Simulation summary

formula & space group & system & method & remark & result \\
\hline
a-In–Ga–Zn–O with cation ratio In:Ga:Zn = 3:1:1 & - & O atom (bonded to 1 In, 1 Ga and 1 Zn; 3.53 Å from the defect) at interstitial H (charge +1; as a hydroxyl; nearest metals Ga at 2.4 Å, In at 2.6 Å, Ga at 2.6 Å, In at 2.9 Å and In at 2.9 Å) & DFT (r2SCAN) & such values missed their lab check; a learned potential made the glass & quadrupole coupling C_Q of ¹⁷O 3.98 MHz; field-gradient asymmetry η 0.49 \\
TiC (titanium carbide) & Fm-3m & Fe_i center & optB86b-vdW on r²SCAN geometries & not checked against measurements & solution energy (against bulk Fe) 5.82 eV \\
ZrN (zirconium nitride) & Fm-3m & Cd dissolved, rich limits set by the pure elements or spontaneous vacancies, ignoring other compounds & optB86b-vdW on r²SCAN geometries & the same calculation in r2SCAN missed its lab check & equilibrium activation energy of diffusion by Zr vacancies, from its most stable site (Zr-rich) 6.80 eV; equilibrium activation energy of diffusion by N vacancies, from its most stable site (Zr-rich) 4.83 eV; equilibrium activation energy of diffusion by Zr vacancies, from its most stable site (N-rich) 3.98 eV; equilibrium activation energy of diffusion by N vacancies, from its most stable site (N-rich) 13.29 eV \\
HfC (hafnium carbide) & Fm-3m & in shear on (111) along [11-2], other stresses relaxed & RPBE & past the first instability in r2SCAN & true shear stress (at 21% shear strain) 36.0 GPa; true shear stress (at 24.5% shear strain) 40.3 GPa; true shear stress (at 28% shear strain) 43.8 GPa; true shear stress (at 31.5% shear strain) 46.5 GPa; true shear stress (at 35% shear strain) 48.2 GPa; true shear stress (at 38.5% shear strain) 49.3 GPa \\